At the PBEsol level, a neutral Mg interstitial in Ca3MgO4 [Pmmm] (32-atom cell, from the pure elements) shows a formation energy E_f of 5.19 eV.
At the OFR2 level, a neutral vacancy on the P sublattice (VP) (site 1 of 3) in In2PSb [Pm, monoclinic] (supercell size: 24 atoms, reference: pure elements) (remark: doubtful: it includes the strain energy of another functional's geometry) shows a formation energy E_f of 2.15 eV.